Simulation summary

Task: estimate the r2SCAN meta-GGA result for D024 ZrPd3 in P6_3/mmc.
Answer: superconducting Tc (mu* = 0.10) 0.00 K and superconducting Tc (mu* = 0.16) 0.00 K

Q: What does r2SCAN meta-GGA give for SrBi3 in Pm-3m?
A: The superconducting Tc (mu* = 0.10) is 5.5 K and the superconducting Tc (mu* = 0.16) is 4.2 K.

Task: estimate the r2SCAN meta-GGA result for Nb2B3 in Cmcm.
Answer: superconducting Tc (mu* = 0.10) 1.8 K and superconducting Tc (mu* = 0.16) 0.28 K

Q: What does r2SCAN meta-GGA give for NiGaSn in F-43m?
A: The superconducting Tc (mu* = 0.10) is 0.24 K and the superconducting Tc (mu* = 0.16) is 0.00 K.

Task: estimate the r2SCAN meta-GGA result for LaNiSi in I4_1md.
Answer: superconducting Tc (mu* = 0.10) 7.0 K and superconducting Tc (mu* = 0.16) 3.9 K

Task: estimate the r2SCAN meta-GGA result for CsCl-type LaMg.
Answer: superconducting Tc (mu* = 0.10) 2.5 K and superconducting Tc (mu* = 0.16) 1.1 K

Task: estimate the PBEsol + spin-orbit coupling result for Th2Tl in I4/mcm.
Answer: superconducting Tc (mu* = 0.10) 0.36 K and superconducting Tc (mu* = 0.16) 0.00 K

Task: estimate the r2SCAN meta-GGA result for ullmannite-type NiSbSe.
Answer: superconducting Tc (mu* = 0.10) 0.00 K and superconducting Tc (mu* = 0.16) 0.00 K

Task: estimate the r2SCAN meta-GGA result for thiospinel CuIr2S4.
Answer: superconducting Tc (mu* = 0.10) 3.4 K and superconducting Tc (mu* = 0.16) 1.4 K

Q: What does r2SCAN meta-GGA give for Zr2Ni7 in C2/m?
A: The superconducting Tc (mu* = 0.10) is 0.00 K and the superconducting Tc (mu* = 0.16) is 0.00 K.

Task: estimate the r2SCAN meta-GGA result for LiPtGa2 in Fm-3m.
Answer: superconducting Tc (mu* = 0.10) 1.3 K and superconducting Tc (mu* = 0.16) 0.41 K

Q: What does r2SCAN meta-GGA give for NaCl-type indium arsenide?
A: The superconducting Tc (mu* = 0.10) is 9.5 K and the superconducting Tc (mu* = 0.16) is 6.7 K.

Task: estimate the PBEsol + spin-orbit coupling result for Rh3Pb2Se2 in R-3m.
Answer: superconducting Tc (mu* = 0.10) 1.5 K and superconducting Tc (mu* = 0.16) 0.49 K

Q: What does PBEsol + spin-orbit coupling give for Ca2Pt2Ga in C2/c?
A: The superconducting Tc (mu* = 0.10) is 0.00 K and the superconducting Tc (mu* = 0.16) is 0.00 K.

Q: What does r2SCAN meta-GGA give for SrAuAl in P2_13?
A: The superconducting Tc (mu* = 0.10) is 0.00 K and the superconducting Tc (mu* = 0.16) is 0.00 K.

Task: estimate the r2SCAN meta-GGA result for YbZn2Sb2 in P-3m1.
Answer: superconducting Tc (mu* = 0.10) 0.00 K and superconducting Tc (mu* = 0.16) 0.00 K